formula & space group & method & remark & magnetic moment [μB/atom] \\
\hline
VFe2ZnN (vanadium iron zinc nitride) & P4/mmm & r2SCAN+SOC & not the ground state & 1.15 \\
intermetallic MnNi5 & Cmmm & HSE06 & - & 1.32 \\